Formula  System  Method  Remark  Integral adsorption energy per F atom relative to gaseous HF − ½ H₂, negative if exothermic [eV]
layer of atomic F on the Ni-terminated δ-Ni2Si(100) surface  axes b < a < c, 9.6 F atoms/nm²  r2SCAN+rVV10 on rescaled rev-vdW-DF2 geometries  the same calculation in rev-vdW-DF2 missed its lab check on pure metals; the clean slab may be magnetic; the layer reconstructs the surface, and other reconstructions may be lower; metastable, as a structure with another adatom moved lies lower  -0.75